* W substituted for Si at the (211) twin boundary of C11b-type WSi₂, substituting on the most compressed Si site, one antisite atom per 0.85 nm²: r2SCAN (remark: not checked against measurements) impurity segregation energy with respect to a substitutional lattice site in bulk WSi₂ (negative if bound) -1.95 eV